formula	symmetry	system	theory	remark	result
B6P5N	Cm	Hg substituting for B (site 4 of 4), 1 in 24	PBEsol	doubtful: the moment doesn't fit the electron count, so bands are partly filled on this k-mesh	net spin magnetization integrated over the cell 0.856 Bohr magnetons; largest local spin magnetic moment μ_spin 0.100 Bohr magnetons
Ba2SrTi3O9	Pm	neutral Ti vacancy (V_Ti) (site 1 of 2), 30-atom cell	PBEsol	doubtful: it relaxed to a cell whose proportions differ from the given one's by over 8%	net spin magnetization integrated over the cell 3.999 Bohr magnetons; largest local spin magnetic moment μ_spin 0.403 Bohr magnetons
LaYSc2O6	R3	neutral Sc vacancy (site 1 of 2), 30-atom cell	PBEsol	-	net spin magnetization integrated over the cell 2.999 Bohr magnetons; largest local spin magnetic moment μ_spin 0.457 Bohr magnetons
Sn2Ge3SiN8	Cm	neutral Sn vacancy (4-fold site), 28-atom cell	PBEsol	-	net spin magnetization integrated over the cell 3.986 Bohr magnetons; largest local spin magnetic moment μ_spin 0.589 Bohr magnetons
Rb2GeS3	C2/m	N substitutional on S (N_S) (6-fold site), 16.7% N	PBE	-	net spin magnetization integrated over the cell 1 Bohr magnetons; largest local spin magnetic moment μ_spin 0.555 Bohr magnetons
InGa3S4	P3m1	Cl substituting for S (site 1 of 4), 1 in 16	PBE+D3(BJ)	doubtful: the moment doesn't fit the electron count, so bands are partly filled on this k-mesh	net spin magnetization integrated over the cell 0.556 Bohr magnetons; largest local spin magnetic moment μ_spin 0.068 Bohr magnetons
Th2CeO6	Immm	neutral Ce vacancy (V_Ce), 36-atom cell	PBEsol	-	net spin magnetization integrated over the cell 4 Bohr magnetons; largest local spin magnetic moment μ_spin 0.362 Bohr magnetons
n = 2 Ruddlesden–Popper Sr3Ti2O7	-	Y substitutional on Sr (Y_Sr) (12-fold site), 1 in 6	LAK	doubtful: the moment doesn't fit the electron count, so bands are partly filled on this k-mesh	net spin magnetization integrated over the cell 0.750 Bohr magnetons; largest local spin magnetic moment μ_spin 0.182 Bohr magnetons
MgCdZnO3	P3m1	N substituting for O (site 5 of 6), 1 in 18	PBEsol	-	net spin magnetization integrated over the cell 0.957 Bohr magnetons; largest local spin magnetic moment μ_spin 0.463 Bohr magnetons
ordered In0.5Ga0.5S0.25Te0.75	P3m1	Mg substitutional on In (Mg_In) (next to 1 In and 3 S), 12.5% Mg	rev-vdW-DF2	doubtful: the moment doesn't fit the electron count, so bands are partly filled on this k-mesh	net spin magnetization integrated over the cell 0.557 Bohr magnetons; largest local spin magnetic moment μ_spin 0.025 Bohr magnetons
alpha-Si3N4	P31c	neutral Si vacancy (site 2 of 2), 28-atom cell	PBEsol	-	net spin magnetization integrated over the cell 3.999 Bohr magnetons
ordered InSe0.75S0.25	P3m1	I substitutional on Se (I_Se) (site 1 of 3), 1 in 12	LDA	doubtful	net spin magnetization integrated over the cell 0.000 Bohr magnetons; largest local spin magnetic moment μ_spin 0.000 Bohr magnetons
strontium titanium oxide	P4mm	Fe substitutional on Ti (Fe_Ti), under -0.8% of biaxial strain in the (001) plane, 12.5% Fe	r2SCAN	-	net spin magnetization integrated over the cell 4 Bohr magnetons; largest local spin magnetic moment μ_spin 3.104 Bohr magnetons
ordered Si2.5Ge0.5N4	I-4	In substitutional on Si (In_Si) (site 2 of 2), 10% In	PBEsol	-	net spin magnetization integrated over the cell 1 Bohr magnetons; largest local spin magnetic moment μ_spin 0.076 Bohr magnetons
ordered In0.5Ga0.5S0.5Se0.5	-	Zn substitutional on Ga (Zn_Ga) in a sheet, 1 in 9	PBEsol+D3	doubtful: a missing or small moment may come from starting with too little spin, or none	net spin magnetization integrated over the cell 0.000 Bohr magnetons; largest local spin magnetic moment μ_spin 0.000 Bohr magnetons
HfSiO4	P21	Fe substituting for Si (site 1 of 2), 1 in 4	RPBE+U	-	net spin magnetization integrated over the cell 4 Bohr magnetons; largest local spin magnetic moment μ_spin 3.522 Bohr magnetons
CdHgZn2S4	P3m1	Mn substituting for Zn (site 2 of 2), 1 in 8	r²SCAN+rVV10	-	net spin magnetization integrated over the cell 5 Bohr magnetons; largest local spin magnetic moment μ_spin 4.210 Bohr magnetons
ordered Ga0.5Al1.5O3	R3	Si substitutional on Al (Si_Al) (site 1 of 3), 16.7% Si	mBJ	doubtful	net spin magnetization integrated over the cell 1 Bohr magnetons
Na3AgS2	Ibam	neutral S on the Ag site (S_Ag), 24-atom cell	PBE+D3(BJ)	-	net spin magnetization integrated over the cell 1 Bohr magnetons; largest local spin magnetic moment μ_spin 0.437 Bohr magnetons
SrFe2P4O14	P-1	Ge substitutional on Fe (Ge_Fe) (site 2 of 2), 1 in 4	BLYP	not the ground state	net spin magnetization integrated over the cell 14 Bohr magnetons; largest local spin magnetic moment μ_spin 3.989 Bohr magnetons
ordered Ga0.5Al0.5As0.5Sb0.5	R3m	neutral Al on the As site (Al_As), 28-atom cell	LDA	doubtful	net spin magnetization integrated over the cell 0.193 Bohr magnetons; largest local spin magnetic moment μ_spin 0.035 Bohr magnetons
Pb2FeNbO6	Pmm2	N substitutional on O (N_O) (next to 2 Nb), 16.7% N	PBEsol	not the ground state; doubtful: the moment doesn't fit the electron count, so bands are partly filled on this k-mesh	net spin magnetization integrated over the cell 3.867 Bohr magnetons; largest local spin magnetic moment μ_spin 2.747 Bohr magnetons
SnGe2O6	C2	Bi substitutional on Sn (Bi_Sn), 1 in 4	r2SCAN	-	net spin magnetization integrated over the cell 1 Bohr magnetons; largest local spin magnetic moment μ_spin 0.195 Bohr magnetons
InGaAlP3	Cm	neutral In-on-P antisite (next to 2 Al, 1 Ga and 1 In), under +1.6% of biaxial strain in the (100) plane (on the ordered crystal's own axes), 36-atom cell	PBEsol	doubtful: the moment doesn't fit the electron count, so bands are partly filled on this k-mesh	net spin magnetization integrated over the cell 1.821 Bohr magnetons; largest local spin magnetic moment μ_spin 0.279 Bohr magnetons